DFT results

BiNbTe4 (Imma), (110) surface, 8.5 Å film / HSE06 / vacuum work function: 4.9 eV
SrZrO2 (R3m), (11-20) surface, 7.3 Å film / PBEsol (remark: doubtful: the gap is so narrow that the bands may be crossed or inverted) / calculated direct band gap: 0.136 eV
palladium (Pd) / PBE / bulk modulus B: 169 GPa [experiment: bulk modulus = 180.8 GPa (300 K)]
TaNbPN (P1) / PET-MAD-S 1.6 (machine-learned potential) / Voigt–Reuss–Hill shear modulus: 132.9 GPa / Hill Young's modulus E<sub>H</sub>: 332.4 GPa / maximum zone-centre vibrational frequency of the computational cell: 517.0 cm-1 / mixing enthalpy with respect to Imm2 TaNbP<sub>2</sub> and Imm2 TaNbN<sub>2</sub>: 353.2 meV per atom / ν<sub>H</sub>: 0.251 / polycrystalline P-wave velocity: 6.394 km/s
perovskite barium stannate, nickel-for-tin substitution (Ni<sub>Sn</sub>), 1 out of 7 / PBE / calculated maximum bandgap in the neighbourhood of the Fermi energy: 0.638 eV / calculated occupied-unoccupied gap: 0.638 eV [experiment: undoped BaSnO3 (perovskite, Pm-3m): band gap = 3.1 eV]
CuTe, P substituting for Te in a sheet, 25% P / PBE / separation of the outermost nuclei along the surface normal: 4.006 angstrom / ⟨d<sub>NN</sub>⟩ (dopant site, 4-fold coordination): 2.404 angstrom / relative variation of the area per atom: -6.896 %
In3GaSb4 (P-43m) / PBE / density: 5.368 g/cm³ / ⟨d<sub>NN</sub>⟩: 2.780 angstrom / a-axis lattice constant: 6.533 angstrom / average distance from In to its 4 nearest neighbors: 2.863 angstrom / average distance from Ga to its 4 nearest neighbors: 2.730 angstrom
beta-BaZn2As2 (I4/mmm) / r²SCAN (remark: doubtful) / DOS within ~0.2 eV of E<sub>F</sub>: 0.024 states/eV per atom
LuScAu<sub>2</sub>Sn<sub>2</sub> (P-4m2, #115) / PET-OMAD-S (machine-learned potential) / atomic volume: 23 Å³ per atom
In<sub>4</sub>S<sub>5</sub>Se (C2, #5), (100) facet, film thickness 9.7 Å / PBE / specific surface energy: 0.3 J m⁻²
ZrTiSiGe (P2<sub>1</sub>/m, #11), (010) facet, film thickness 3.7 Å / PBEsol / vacuum work function: 4.0 eV
yttrium niobate (YNbO<sub>4</sub>) (P2/c, #13), (010) facet, film thickness 10.8 Å / r²SCAN / VBM depth below vacuum: 7.3 eV